1. CrW2Te2Se4 [No. 7], (1 0 0)-oriented surface, top layer Te, then Cr: r2SCAN+rVV10 work function 4.69 eV
2. DyCoC [No. 131], (0 0 1)-oriented surface, top layer half a plane of Dy, then CoC: r2SCAN meta-GGA work function 1.95 eV
3. Sc2NiSi2 [C2/m], (001) surface, ending in Sc over Si: r2SCAN meta-GGA work function 3.57 eV
4. MgZrPt2 [No. 225], (1 0 0)-oriented surface, top layer half a plane of Pt, then MgZr: r2SCAN meta-GGA work function 4.44 eV
5. LaRh2B2C [No. 139], (1 1 2)-oriented surface, top layer B, then LaRh2C: r2SCAN meta-GGA work function 3.89 eV
6. tetragonal tungsten bronze Ba3Ta5O15, (1 1 0)-oriented surface, top layer half a plane of Ba, then O: r2SCAN meta-GGA work function 2.44 eV
7. ZrPtGe [Pnma], (100) surface, ending in Zr over Pt: r2SCAN meta-GGA work function 3.01 eV
8. IrIn2 [No. 70], (0 1 0)-oriented surface, top layer half a plane of Ir2In2, then In: r2SCAN meta-GGA work function 4.30 eV
9. HoAgPb [P63mc], (0001) surface, ending in Ho over Pb: r2SCAN meta-GGA work function 3.12 eV
10. ScPd2In4 [No. 123], (1 0 0)-oriented surface, top layer ScPdIn2, then PdIn2: r2SCAN meta-GGA work function 4.09 eV
11. BaSb2 [No. 11], (0 0 1)-oriented surface, top layer half a plane of Ba, then Sb: r2SCAN+rVV10 work function 2.13 eV
12. D019 Fe3Sn [No. 194], (0001)-oriented surface, top layer Fe3Sn, then Fe3Sn: r2SCAN meta-GGA work function 4.53 eV
13. Co2N [No. 58], (0 1 0)-oriented surface, top layer half a plane of N, then Co: r2SCAN meta-GGA work function 5.27 eV
14. SrZn2Ge2 [I4/mmm], (001) surface, ending in half a plane of Sr over Ge: r2SCAN meta-GGA work function 2.95 eV
15. LaPt2Cu3 [Cmmm], (010) surface, ending in LaCu over Cu: r2SCAN meta-GGA work function 3.26 eV
16. NbSiP [No. 129], (0 0 1)-oriented surface, top layer P, then Nb: r2SCAN meta-GGA work function 5.42 eV
17. Sc3PdPt2In3 [No. 189], (11-21)-oriented surface, top layer Pd, then In: r2SCAN meta-GGA work function 4.23 eV
18. Cu2Sb [No. 129], (1 0 0)-oriented surface, top layer Cu2Sb, then Cu2Sb: r2SCAN meta-GGA work function 4.67 eV
19. Mg2ZnSb2 [P3m1], (01-11) surface, ending in Sb over Mg: r2SCAN meta-GGA work function 4.26 eV
20. Co3Si [No. 194], (0001)-oriented surface, top layer Co3Si, then Co3Si: r2SCAN meta-GGA work function 4.95 eV
21. Cu6MgO8 [No. 225], (1 1 0)-oriented surface, top layer half a plane of O, then half a plane of Cu, half a plane of O and Cu2MgO4: r2SCAN meta-GGA work function 5.62 eV
22. CaLa3Au2 [Pmc21], (011) surface, ending in Au over CaLa: r2SCAN meta-GGA work function 2.92 eV
23. MoPt2-type VPt2, (0 1 1)-oriented surface, top layer Pt, then V: r2SCAN meta-GGA work function 5.22 eV
24. Sc5O7 [No. 12], (0 0 1)-oriented surface, top layer O, then Sc: r2SCAN meta-GGA work function 2.28 eV
25. Ti2In2N [No. 166], (10-11)-oriented surface, top layer half a plane of N, then Ti: r2SCAN meta-GGA work function 4.15 eV
26. La3Ir2 [No. 148], (0001)-oriented surface, top layer 3 La, then 3 Ir: r2SCAN meta-GGA work function 2.72 eV
27. Y11Ni4In9 [Cmmm], (110) surface, ending in Y over YIn: r2SCAN meta-GGA work function 3.14 eV
28. UCo2P2 [P4/nmm], (001) surface, ending in half a plane of P over Co: r2SCAN meta-GGA work function 5.41 eV
29. LaCF [No. 12], (1 0 0)-oriented surface, top layer C, then C: r2SCAN meta-GGA work function 4.78 eV
30. C14 TiZn2, (10-11)-oriented surface, top layer Ti, then TiZn: r2SCAN meta-GGA work function 3.75 eV
31. δ-Cr, (1 0 0)-oriented surface, top layer half a plane of Cr, then 3 Cr: r2SCAN meta-GGA work function 4.58 eV [experiment: Cr (Im-3m): work function 4.46 eV (single crystal, (100) face)]
32. NbW5 [No. 65], (0 1 0)-oriented surface, top layer half a plane of NbW, then 2 W: r2SCAN meta-GGA work function 3.53 eV